Computed values

Q: What does DFT-HSE06 give for a neutral Al vacancy (site 2 of 6) in Al6P2As3Sb [Pmm2] (24-atom cell) (remark: doubtful)?
A: The total spin moment ms of the cell is 0.250 μB and the maximum local spin moment is 0.176 μB.

Q: What does r2SCAN+rVV10 give for Al substituting for Ni in MgY2Ni [P4/mmm] (12.5% Al)?
A: The density of electronic states g(E) within roughly 0.4 eV on either side of the Fermi level is 0.687 states/eV per atom.

Q: What does M06-2X give for trigonal Sr3Ga3Si2SbO14 [P321, #150]?
A: The computed widest band gap in the vicinity of the Fermi level is 8.641 eV and the computed electronic gap between occupied and empty levels is 8.641 eV.

Q: What does PET-MAD-S 1.6 (machine-learned potential) give for a (101) slab of sellaite (MgF2) (thickness t = 12.8 Å)?
A: The specific surface energy is 0.91 J/m2.